Calculated properties

NaCl-type LuS / DFT (PBE) / Debye temperature from elastic wave velocities 279.6 K
trigonal GeSi₃ (#156), (0001)-plane biaxial strain: -3% / DFT (PBEsol) / Debye temperature from elastic wave velocities 524.2 K
α-AlH₃, pressurized to 20 GPa / DFT (PBEsol) / Debye temperature from elastic wave velocities 1127 K
4H-Ag / DFT (PBEsol) / Debye temperature from elastic wave velocities 238.3 K [measured: Ag (phase not stated): Debye temperature = 230 K (1 to 10 K, calorimetric, low-temperature limit)]
rhombohedral MgSiS₃ (#148) / DFT (PBEsol) / Debye temperature from elastic wave velocities 510.9 K
tetragonal MoSrS₄ (#88) / DFT (PBEsol) / Debye temperature from elastic wave velocities 199.3 K
tetragonal HgMg₂SeTe₂ (#119) / DFT (PBEsol) / Debye temperature from elastic wave velocities 170.3 K
tetragonal W₂TiTa (#123) / DFT (r2SCAN) / Debye temperature from elastic wave velocities 273.6 K
rhombohedral YKS₂ (#166), (0001)-plane biaxial strain: +1.5% / DFT (PBEsol) / Debye temperature from elastic wave velocities 342.0 K
rhombohedral Al₂S₃ (#167) / DFT (PBEsol) / Debye temperature from elastic wave velocities 564.2 K
Mo2AsN (P-6m2) / DFT (PBEsol) / Debye temperature from elastic wave velocities 550.6 K
tetragonal AgBaSF (#129) / DFT (PBEsol) / Debye temperature from elastic wave velocities 264.8 K
wurtzite BP (P63mc), at 2 GPa / DFT (PBEsol) / Debye temperature from elastic wave velocities 1073 K [measured: BP (F-43m) at ambient pressure: Debye temperature = 985 K]
Na4HCl3 (Pm-3m) / DFT (PBEsol) / Debye temperature from elastic wave velocities 335.7 K
hexagonal PdLi (#187) / DFT (PBEsol) / Debye temperature from elastic wave velocities 329.9 K
CdMgSSe (R3m) / DFT (PBEsol) / Debye temperature from elastic wave velocities 228.4 K
tetragonal CuIr₂W (#123) / DFT (r2SCAN) / Debye temperature from elastic wave velocities 368.7 K
trigonal IrCu (#164) / DFT (PBEsol) / Debye temperature from elastic wave velocities 367.1 K
Cd2ZnSe3 (I-4m2) / DFT (PBEsol) / Debye temperature from elastic wave velocities 205.3 K
tetragonal GeSi₅ (#119) / DFT (PBEsol) / Debye temperature from elastic wave velocities 551.1 K
wurtzite ZnO (P63mc), at 2 GPa / DFT (PBEsol) / Debye temperature from elastic wave velocities 378.9 K [measured: ZnO (wurtzite, P63mc) at ambient pressure: Debye temperature = 416 K (extrapolated to 0 K)]
rhombohedral Ba₂PI (#166) / DFT (PBEsol) / Debye temperature from elastic wave velocities 177.9 K
MgO / PBEsol+D3(BJ) / Debye temperature from elastic wave velocities 981.5 K [measured: Debye temperature = 940 K (periclase, approximate value)]
MoCo2Ag (P4/mmm) / DFT (PBEsol) / Debye temperature from elastic wave velocities 398.1 K
cubic CdZn₃O₄ (#221) / DFT-LDA / Debye temperature from elastic wave velocities 488.1 K
cadmium thiogallate (Ga₂CdS₄) / DFT (PBEsol) / Debye temperature from elastic wave velocities 279.1 K [measured: Ga2CdS4 (phase not stated): Debye temperature = 394 K (100 K, calorimetric, effective value from heat capacity at the stated temperature)]
trigonal W₂Ti (#164) / DFT (r2SCAN) / Debye temperature from elastic wave velocities 327.2 K
tetragonal NiRuSi₂ (#123) / DFT (PBEsol) / Debye temperature from elastic wave velocities 477.9 K
orthorhombic Al₆WTi (#65) / DFT (PBEsol) / Debye temperature from elastic wave velocities 586.6 K
tetragonal InScN₂ (#115) / DFT (PBEsol) / Debye temperature from elastic wave velocities 394.6 K
BAlP2 (P-4m2) / DFT (PBEsol) / Debye temperature from elastic wave velocities 701.8 K
hcp Mg (P63/mmc) / DFT (PBEsol) / Debye temperature from elastic wave velocities 393.6 K [measured: Debye temperature = 406 K]